First-principles data

Formula	Space group	Case	Method	Result
K1 Sb1 Zn1	P-6m2	+4.5% biaxial strain in the (0001) plane, other dimensions held	PET-MAD-S 1.6 (machine-learned potential)	energy relative to the unstrained cell 37.62 meV/atom; mean in-plane stress, positive in tension 3.821 GPa
wurtzite AlN	P6_3mc	+2.4% uniaxial strain along [1-100], other dimensions held	GGA-PBE	energy relative to the unstrained cell 6.513 meV/atom; uniaxial stress, positive in tension 8.614 GPa
half-Heusler TiCoSb	F-43m	+1.2% biaxial strain in the (001) plane	rVV10	energy relative to the unstrained cell 3.789 meV/atom; mean in-plane stress, positive in tension 3.214 GPa
fluorite CaF2	-	+0.5% uniaxial strain along [001]	PBE+D3	energy relative to the unstrained cell 0.148 meV/atom; uniaxial stress, positive in tension 0.683 GPa
LiPN2	I-42d	+1% uniaxial strain along [100]	AM05	energy relative to the unstrained cell 0.480 meV/atom; uniaxial stress, positive in tension 1.905 GPa
Be1 Se2 Zn1	R3m	+1.5% biaxial strain in the (0001) plane	WC	energy relative to the unstrained cell 3.583 meV/atom; mean in-plane stress, positive in tension 2.104 GPa
hexagonal Na3P	-	+2% biaxial strain in the (0001) plane, other dimensions held	r²SCAN	energy relative to the unstrained cell 4.048 meV/atom; mean in-plane stress, positive in tension 1.370 GPa
B3 BeSe	-	-2.4% uniaxial strain along [110]	GFN1-xTB (tight binding)	energy relative to the unstrained cell 5.500 meV/atom; uniaxial stress, positive in tension -4.407 GPa